{"formula": "GeSiO4", "sg": "P-421m", "case": "-1% biaxial strain in the (001) plane", "xc": "rigid-ion Morse (force field)", "energy relative to the unstrained cell [meV/atom]": 2.656, "mean in-plane stress, positive in tension [GPa]": -4.904}
{"formula": "Ti2NbCo8Cu", "sg": "Pmm2", "case": "+2% biaxial strain in the (001) plane", "xc": "DFT-r2SCAN", "remark": "doubtful", "energy relative to the unstrained cell [meV/atom]": 10.20}
{"formula": "GeSi2O6", "sg": "C2", "case": "+2.4% biaxial strain in the (001) plane, other dimensions held", "xc": "DFT-PBE", "energy relative to the unstrained cell [meV/atom]": 3.192, "mean in-plane stress, positive in tension [GPa]": 1.828}
{"formula": "In2Ga2SSe3", "sg": "P3m1", "case": "+0.5% uniaxial strain along [1-100]", "xc": "PBE+D3(BJ)", "energy relative to the unstrained cell [meV/atom]": 0.137, "uniaxial stress, positive in tension [GPa]": 0.334}
{"formula": "CaMn2As2", "sg": "P-3m1", "case": "-2% biaxial strain in the (0001) plane", "xc": "SevenNet-0 (machine-learned potential)", "energy relative to the unstrained cell [meV/atom]": 3.711, "mean in-plane stress, positive in tension [GPa]": -1.600}
{"formula": "HgZnSSe", "sg": "R3m", "case": "-2.4% uniaxial strain along [0001]", "xc": "DFT-PBE", "energy relative to the unstrained cell [meV/atom]": 3.578, "uniaxial stress, positive in tension [GPa]": -1.778}
{"formula": "ε-TiH2", "sg": "I4/mmm", "case": "+1% biaxial strain in the (110) plane", "xc": "PET-OMat-S (machine-learned potential)", "energy relative to the unstrained cell [meV/atom]": 0.080, "mean in-plane stress, positive in tension [GPa]": 0.112}
{"formula": "GaAl3N4", "sg": "Cm", "case": "-1.5% biaxial strain in the (001) plane", "xc": "MACE-MPA-0+D3(BJ) (machine-learned potential)", "energy relative to the unstrained cell [meV/atom]": 5.266, "mean in-plane stress, positive in tension [GPa]": -5.351}
{"formula": "MgZnO2", "sg": "P3m1", "case": "+1.6% uniaxial strain along [0001]", "xc": "rigid-ion Morse (force field)", "energy relative to the unstrained cell [meV/atom]": 0.743, "uniaxial stress, positive in tension [GPa]": 1.331}
{"formula": "Au2BiScO4", "sg": "P-3m1", "case": "-1.5% biaxial strain in the (0001) plane", "xc": "SevenNet-l3i5 (machine-learned potential)", "energy relative to the unstrained cell [meV/atom]": 2.554, "mean in-plane stress, positive in tension [GPa]": -1.691}
{"formula": "SrCaZrTiO6", "sg": "I-4", "case": "+1% uniaxial strain along [100]", "xc": "rigid-ion Morse (force field)", "energy relative to the unstrained cell [meV/atom]": 0.806, "uniaxial stress, positive in tension [GPa]": 2.033}
{"formula": "Ta5P6", "sg": "P63/mcm", "case": "+2% uniaxial strain along [11-20]", "xc": "PET-OMat-S (machine-learned potential)", "energy relative to the unstrained cell [meV/atom]": 2.594, "uniaxial stress, positive in tension [GPa]": 2.526}
{"formula": "RuIrCo", "sg": "P3m1", "case": "+2% uniaxial strain along [11-20], other dimensions held", "xc": "PET-OMat-S (machine-learned potential)", "energy relative to the unstrained cell [meV/atom]": 7.816, "uniaxial stress, positive in tension [GPa]": 9.175}
{"formula": "NaSi2N3", "sg": "Cmc21", "case": "+1.12% shear strain between [100] and [001]", "xc": "DFT (LDA)", "energy relative to the unstrained cell [meV/atom]": 0.381, "shear stress [GPa]": 1.042}
{"formula": "ZrS2", "case": "atomically thin sheet, -0.75% biaxial strain in its plane", "xc": "DFT (LDA)", "energy relative to the unstrained cell [meV/atom]": 1.651, "mean in-plane stress, positive in tension [N/m]": -0.752}
{"formula": "CdI2-type MgI2", "sg": "P-3m1", "case": "+2.4% biaxial strain in the (0001) plane", "xc": "CHGNet 0.3.0+D3(BJ) (machine-learned potential)", "energy relative to the unstrained cell [meV/atom]": 3.482, "mean in-plane stress, positive in tension [GPa]": 0.698}
{"formula": "Cd6S5Se", "sg": "Cm", "case": "+3% biaxial strain in the (001) plane, other dimensions held", "xc": "MACE-MPA-0 (machine-learned potential)", "energy relative to the unstrained cell [meV/atom]": 15.05, "mean in-plane stress, positive in tension [GPa]": 2.795}
{"formula": "GeSi5N8", "sg": "R-3m", "case": "-0.75% biaxial strain in the (0001) plane", "xc": "DFT-PBEsol", "energy relative to the unstrained cell [meV/atom]": 2.466, "mean in-plane stress, positive in tension [GPa]": -5.941}
{"formula": "CdZnCl2Br2", "sg": "Cm", "case": "+2% biaxial strain in the (100) plane", "xc": "PET-MAD-S 1.6+D3(BJ) (machine-learned potential)", "energy relative to the unstrained cell [meV/atom]": 4.912, "mean in-plane stress, positive in tension [GPa]": 1.547}
{"formula": "MgZn2O3", "sg": "Cmc21", "case": "-1.6% uniaxial strain along [010]", "xc": "PET-OMat-S (machine-learned potential)", "energy relative to the unstrained cell [meV/atom]": 1.175, "uniaxial stress, positive in tension [GPa]": -1.894}
{"formula": "NiO", "sg": "R-3m", "case": "+3% biaxial strain in the (0001) plane, other dimensions held", "xc": "rigid-ion Morse (force field)", "energy relative to the unstrained cell [meV/atom]": 21.94, "mean in-plane stress, positive in tension [GPa]": 11.83}
{"formula": "rock salt LiH", "case": "-2% uniaxial strain along [111]", "xc": "DFT (LDA)", "energy relative to the unstrained cell [meV/atom]": 1.215, "uniaxial stress, positive in tension [GPa]": -2.187}
{"formula": "Ga4Al2N3P3", "sg": "P3m1", "case": "+2% biaxial strain in the (0001) plane", "xc": "CHGNet 0.3.0 (machine-learned potential)", "energy relative to the unstrained cell [meV/atom]": 4.655, "mean in-plane stress, positive in tension [GPa]": 2.473}
{"formula": "NaMgAs", "sg": "P4/nmm", "case": "-0.75% biaxial strain in the (001) plane", "xc": "r2SCAN+rVV10", "energy relative to the unstrained cell [meV/atom]": -0.904, "mean in-plane stress, positive in tension [GPa]": -0.415}